Calculated properties

According to HSE06 on r2SCAN geometries, an O atom (bonded to 3 In; 2.87 Å from the defect) at interstitial H (charge -1; as a hydroxyl; nearest metals In at 2.5 Å, Zn at 2.5 Å, In at 2.8 Å, Ga at 2.9 Å and In at 3.0 Å) in amorphous InGaZnO4 of low density (4.75 g/cm³) (remark: such values missed their lab check; a learned potential made the glass; metals trap two of the electrons, and in HSE06 such forms are almost never as stable as charge +1) has a NQCC C_Q for ¹⁷O of 5.54 MHz.